Simulation summary

r2SCAN+rVV10 run on silicon adatom on tungsten (110) finished: shortest distance to an W atom at the transition state of the lowest-barrier hop = 2.43 Å, height above the topmost atom of the clean surface at the saddle point of the lowest-barrier hop = 1.95 Å, net atomic charge from Bader analysis at the saddle of the easiest hop = -0.18 e, abs(μ_spin) on the adatom (Hirshfeld, easiest-hop saddle) = 0.00 Bohr magnetons